Q: What does r²SCAN give for silver tetrachloropalladate (Ag2PdCl4) (space group Cmce, #64)?
A: The static dielectric constant is 10.6.

Q: What does r²SCAN give for LaRhF6 (space group Fm-3m) (remark: has imaginary modes)?
A: The static dielectric constant is 5.2.

Task: estimate the r²SCAN result for BaZn2Si2O7 (space group Cmcm).
Answer: static dielectric constant 8.9

In the lab, CaF2 (Fm-3m) shows a static permittivity of 6.76 (at 100 kHz).
Task: estimate the r²SCAN result for α-calcium fluoride.
Answer: static dielectric constant 7.2

Task: estimate the r²SCAN result for CaGe(PO4)2 (space group C2/c, #15).
Answer: static dielectric constant 8.4

Experimentally, Sb2Se3 (Pnma) has a static permittivity of 110 (at 10 GHz, approximate).
Q: What does r²SCAN and r²SCAN+rVV10 give for antimonselite (antimony selenide)?
A: The static dielectric constant is 16.3.

Q: What does r²SCAN+rVV10 and PBEsol+U give for MnGa2Te3S (space group P1)?
A: The static dielectric constant is 11.6.

Task: estimate the r²SCAN+rVV10 and HSE06 result for AgC2S2O6F6 (space group P-1).
Answer: static dielectric constant 4.1

Q: What does r²SCAN and r²SCAN+rVV10 give for KCdAs (space group P4/nmm, #129)?
A: The static dielectric constant is 15.6.

Task: estimate the r²SCAN result for CaCu2F8 (space group I422, #97).
Answer: static dielectric constant 5.1

Q: What does r²SCAN give for ordered Ba0.5Sr0.5Y2O4 (space group Pmc21, #26)?
A: The static dielectric constant is 18.9.

Experimentally, CaV2O6 (monoclinic, C2/m) has a static permittivity of 10.2 (ceramic, microwave frequency, 95.5% dense).
Q: What does r²SCAN give for calcium metavanadate (CaV2O6) (space group C2/c, #15)?
A: The static dielectric constant is 7.4.

Q: What does r²SCAN and r²SCAN+rVV10 give for KNiPS4 (space group P42/mnm, #136)?
A: The static dielectric constant is 5.7.

Q: What does r²SCAN+U and HSE06 give for Mn2Al4Si5O18 (space group Cccm, #66)?
A: The static dielectric constant is 5.0.

Q: What does r²SCAN and r²SCAN+rVV10 give for Ba2Sr2Bi2O (space group I4/mmm, #139)?
A: The static dielectric constant is 26.7.

Q: What does r²SCAN give for Sr2ZnN2 (space group I4/mmm)?
A: The static dielectric constant is 15.4.